DFT results

r2SCAN+rVV10 gives PtSbS4 (space group C2/m) a N(E_F) including spin-orbit coupling of 0.65 per eV per atom.